When a Se_Sb center in a sheet of GeSbTe3 (1 in 8) is calculated with PBEsol, the substitution energy is 0.68 eV. When a neutral V_C center (site 5 of 5) in ZrTi3CrC5 (R3m) (40-atom cell, from the pure elements) is calculated with PBEsol, the E_form is -0.40 eV.